Simulation summary

formula, system, functional, remark, d(Os–S) [Å]
gaseous OsS⁺, "sextet, cation of: osmium monosulfide", ωB97X-D3(BJ), a ground state's spin is unsure, 2.086
gaseous OsS⁻, "quartet, anion of: osmium monosulfide", ωB97X-D3(BJ), -, 2.095